Calculated properties

When the band of the torsion of OH bonded to Si (one mode per cell) at the reacting site after the step Hf-O-H* + SiMe3(NMe2) → Hf-O-SiMe3* + HNMe2 (earlier: HfCl4 binds at O-H and loses Cl as HCl, then H2O replaces the grafted group's Cl with OH, releasing HCl (three times)) on α-cristobalite SiO2(101) with 4.9 single silanols per nm² (1.6 nm² cell) is calculated with rev-vdW-DF2 (remark: such values missed their lab check in r2SCAN+rVV10; another conformer than in r2SCAN+rVV10; the product may have lower forms), the harmonic vibrational frequency is 784 cm^-1.
We ran rev-vdW-DF2 on the band of the bend of SnH bonded to three Si (2 modes per cell) at the reacting site before the step H* + H* → H2(g) (at neighbouring atoms of two dimers in one row (Si-H and Sn-H)) on H:Si(001)-2×1 (2.4 nm² cell) and found that its mean harmonic wavenumber weighted by IR intensity is 428 cm^-1.
We ran DFT (PBEsol) on the band of the symmetric Mo-O stretch of O bonded to Mo (one mode per cell) at the reacting site before the step O-MoO2Cl* + H2O → O-MoO2(OH)* + HCl (earlier: MoO2Cl2 binds at O-H and loses Cl as HCl) on amorphous InGaZnO₄ surface model (OH coverage = 6.9 nm⁻²) (1.2 nm² cell) (remark: such values missed their lab check in r2SCAN+rVV10; one small patch, and a learned potential made the glass) and found that its harmonic vibrational frequency is 968 cm^-1.